DFT results

MgAgAlTe3 [#8]; DFT-LDA; mean electron effective mass: 0.11 m_e
SrMg2Hg6 [#71]; hybrid DFT (HSE06); density of states within about 0.2 eV of the Fermi level: 0.320 states/eV per atom
In4Ga2Se5S [#156]; HSE06+D3 (remark: doubtful: the cell may not be fully relaxed); hole mass (harmonic mean over directions): 0.327 m_e
Bi3As5Te6 [#6], (001) biaxial strain, ε = -1%; DFT (r2SCAN); volume: 30.3 Å³/atom
CoPtGa8 [#65]; DFT (PBEsol); density of states within about 0.2 eV of the Fermi level: 0.494 states/eV per atom
Ti2Co4Al3 [#164]; EAM (force field) (remark: without LO-TO splitting); highest zone-center phonon frequency: 280 cm-1
TiRh4Zn2Ge [P4/mmm], P4/mmm order with 67% unlike pairs; SevenNet-l3i5 (machine-learned potential); energy relative to the P4/mmm order with 100% unlike pairs: 10.61 meV/atom
SrIr2P2 [I4/mmm], -3% uniaxial strain along [110]; DFT (PBEsol); volume: 17.9 Å³/atom
VSnPtSe6 [Cm], spins ferromagnetic; rVV10; net magnetic moment: 0.15 μB/atom
Cs3PoF [#221]; DFT-LDA; formation energy: -1.95 eV/atom
IrAuS4 [#10], (001) biaxial strain, ε = +1.5%; DFT (r2SCAN); theoretical smallest direct gap: 1.034 eV
In2PbMo2O8 [#166]; AM05 (remark: doubtful: it includes the strain energy of another functional's geometry); formation energy: -1.62 eV/atom
PbCd3SeTe3 [#25]; HLE17 (remark: doubtful); hole mass (harmonic mean over directions): 1.980 m_e
Al4GaN4As [#119], +3% uniaxial deformation along [001]; DFT (PBEsol); extinction coefficient at 589 nm: 0.219; refractive index at 193 nm: 1.993; extinction coefficient at 193 nm: 2.054
C2H8N4O3 [#14], P = 1.5 GPa; TASK (remark: doubtful); hole mass (harmonic mean over directions): 3.748 m_e
Ir2P5O12 [#12]; DFT (PBEsol); density: 4.870 g/cm³; mean distance to the nearest neighbour: 1.659 Å; lattice constant a: 15.52 Å; lattice constant b: 5.286 Å; lattice constant c: 6.441 Å; β of the conventional cell: 109.3 °
ordered Hg0.75Zn0.25S0.25Te0.25Se0.5 [#38]; DFT (PBEsol); formation energy: -0.23 eV/atom
BeFe2Si [Fm-3m]; DFT (PBEsol); density of states within about 0.2 eV of the Fermi level: 0.927 states/eV per atom; mean Fermi velocity: 3.502 10⁵ m/s; spin polarisation near the Fermi level: -43.25 %; largest spin moment on one atom: 0.557 μB
sulphur [#154]; OFR2; theoretical band gap: 2.41 eV; vs observed: S (Fddd): band gap 2.6 eV (300 K)
CoTi2VO6 [#146]; PBE+U; net magnetic moment: 0.00 μB/atom
CoNi4Ru2Al4 [#156], sheared by +1.5% between the [11-20] and [1-100] axes; DFT (PBEsol); net magnetic moment: 0.11 μB/atom
zirconium monogermanide [#216]; SOGGA; formation energy: 0.35 eV/atom
NbP6O12 [#148]; SevenNet-l3i5 (machine-learned potential); volume: 19.9 Å³/atom
Pt2NiSi3 [#160], (11-20) biaxial strain, ε = -1%; DFT (r2SCAN); strain normal to the (11-20) plane: 1.414 %
C10H6As4O4 [#69], (001) biaxial strain, ε = +1.2%; rev-vdW-DF2; theoretical band gap: 0.00 eV
Li2ReO3 [#167]; DFT-LDA (remark: not the ground state); density of states within about 0.4 eV of the Fermi level: 0.489 states/eV per atom; largest spin moment on one atom: 0.000 μB
B2S2O9 [#5], P = 3 GPa; PBEsol+D3(BJ); mean electron effective mass: 0.82 m_e
LiCuGa2Se2S2 [#5]; DFT (PBEsol); mean electron effective mass: 0.16 m_e
C6H11NO5 [#1], +0.5% uniaxial deformation along [010]; MS-PBEl; theoretical band gap: 5.36 eV
CoRu [#164]; DFT-LDA (remark: doubtful: it includes the strain energy of another functional's geometry); formation energy: 0.35 eV/atom
Mo4W5 [#164], in the unit cell of Ta4W5; DFT (r2SCAN); mean distance to the nearest neighbour: 2.784 Å; mean distance from the Mo site to its 14 nearest neighbours: 2.973 Å
AuCuBi2O2S2 [#115]; DFT-LDA; volume: 16.4 Å³/atom